In experiments on undoped GaSb (F-43m), the band gap is 0.67 eV (direct). Calculations on the W_{Ga} defect in gallium(III) antimonide (GaSb) (1/16 substitution) with HSE06 hybrid DFT yield a calculated widest gap near the Fermi level of 0.504 eV and a calculated gap between filled and empty levels of 0.000 eV.

Calculations on the (110) surface of Heusler GdCu2In (t_film = 4.6 Å) with GGA-PBEsol yield a surface energy of 1.24 J/m².